{"formula": "rhombohedral TaZr₃Sc₄N₈", "sg": "R3̄m, No. 166", "xc": "DFT (r2SCAN)", "magnitude of CQ(Ta) [MHz]": 195, "highest nuclear quadrupole resonance frequency of tantalum [MHz]": 41.9}
{"formula": "monoclinic TaCuSrS₄", "sg": "P2₁/m, No. 11", "xc": "r²SCAN+rVV10", "magnitude of CQ(Cu) [MHz]": 16.7, "highest nuclear quadrupole resonance frequency of copper [MHz]": 8.84, "tantalum electric field gradient (Vzz) [×10²¹ V/m²]": -18.8, "(Vxx − Vyy)/Vzz at the Ta site": 0.14, "magnitude of CQ(Ta) [MHz]": 1441, "highest nuclear quadrupole resonance frequency of tantalum [MHz]": 308}
{"formula": "TaVMn2Ir2Al2", "sg": "P-4m2", "xc": "DFT (r2SCAN)", "magnitude of CQ(V) [MHz]": 0.107, "highest nuclear quadrupole resonance frequency of vanadium [MHz]": 0.023, "manganese electric field gradient (Vzz) [×10²¹ V/m²]": -0.84, "(Vxx − Vyy)/Vzz at the Mn site": 0.96, "magnitude of CQ(Mn) [MHz]": 6.70, "highest nuclear quadrupole resonance frequency of manganese [MHz]": 1.78}
{"formula": "LaRu2PN", "sg": "Cmcm", "xc": "DFT (r2SCAN)", "magnitude of CQ(Ru) [MHz]": 60.6, "highest nuclear quadrupole resonance frequency of ruthenium [MHz]": 16.8, "phosphorus electric field gradient (Vzz) [×10²¹ V/m²]": -0.51, "(Vxx − Vyy)/Vzz at the P site": 0.58, "nitrogen electric field gradient (Vzz) [×10²¹ V/m²]": 0.46, "(Vxx − Vyy)/Vzz at the N site": 0.67}
{"formula": "Ba2Pd4Sn3Sb", "sg": "P-4m2", "xc": "DFT (r2SCAN)", "magnitude of CQ(Sb) [MHz]": 264, "highest nuclear quadrupole resonance frequency of antimony [MHz]": 79.3}
{"formula": "monoclinic CoNaKO₃", "sg": "C2/c, No. 15", "xc": "r²SCAN+U", "magnitude of CQ(Na) [MHz]": 2.02, "highest nuclear quadrupole resonance frequency of sodium [MHz]": 1.15, "cobalt electric field gradient (Vzz) [×10²¹ V/m²]": 10.9, "(Vxx − Vyy)/Vzz at the Co site": 0.88, "magnitude of CQ(Co) [MHz]": 110, "highest nuclear quadrupole resonance frequency of cobalt [MHz]": 21.7}
{"formula": "monoclinic AgNaRbSb", "sg": "P2₁/m, No. 11", "xc": "r²SCAN+rVV10", "magnitude of CQ(Sb) [MHz]": 104, "highest nuclear quadrupole resonance frequency of antimony [MHz]": 27.7}
{"formula": "orthorhombic Rh₃Sr₂Sb₄", "sg": "Fmmm, No. 69", "xc": "DFT (r2SCAN)", "magnitude of CQ(Sb) [MHz]": 294, "highest nuclear quadrupole resonance frequency of antimony [MHz]": 87.6}
{"formula": "Sr2NdCu2NbO8", "sg": "I4/mcm", "xc": "r²SCAN+U", "magnitude of CQ(Cu) [MHz]": 66.4, "highest nuclear quadrupole resonance frequency of copper [MHz]": 33.2, "niobium electric field gradient (Vzz) [×10²¹ V/m²]": -11.3, "(Vxx − Vyy)/Vzz at the Nb site": 0.00, "magnitude of CQ(Nb) [MHz]": 87.2, "highest nuclear quadrupole resonance frequency of niobium [MHz]": 14.5}
{"formula": "monoclinic CuPd₄Ta", "sg": "C2/m, No. 12", "xc": "DFT (r2SCAN)", "magnitude of CQ(Cu) [MHz]": 23.2, "highest nuclear quadrupole resonance frequency of copper [MHz]": 11.7}
{"formula": "tetragonal TiCu₂K₂S₄", "sg": "P4₂/mcm, No. 132", "xc": "DFT (r2SCAN)", "magnitude of CQ(Cu) [MHz]": 9.26, "highest nuclear quadrupole resonance frequency of copper [MHz]": 4.76, "titanium electric field gradient (Vzz) [×10²¹ V/m²]": 1.23, "(Vxx − Vyy)/Vzz at the Ti site": 0.00, "magnitude of CQ(Ti) [MHz]": 7.33, "highest nuclear quadrupole resonance frequency of titanium [MHz]": 1.57}
{"formula": "tetragonal ZnRh₃La₂P₄", "sg": "P4̄m2, No. 115", "xc": "DFT (r2SCAN)", "magnitude of CQ(Zn) [MHz]": 2.13, "highest nuclear quadrupole resonance frequency of zinc [MHz]": 0.639}